DFT results

ordered Si<sub>0.125</sub>Ge<sub>0.875</sub> (P3m1, trigonal), -1.5% uniaxial strain along [0001] | PBEsol | average Poisson strain 0.260 %
ordered InP<sub>0.2</sub>As<sub>0.8</sub> (I-4m2, tetragonal), -1.5% uniaxial strain along [110] | r2SCAN | average Poisson strain 0.537 %